First-principles data

Li3VO4 (Pmn21), gap: G0W0 by the Bethe-Salpeter equation (on r²SCAN's bands, from G0W0's gap) → calculated excitation energy of the lowest bright exciton (using the G0W0 quasiparticle gap) 4.56 eV
antifluorite dipotassium monoxide, gap: G0W0 by the Bethe-Salpeter equation (on r²SCAN's bands, from G0W0's gap) → calculated excitation energy of the lowest bright exciton (using the G0W0 quasiparticle gap) 3.47 eV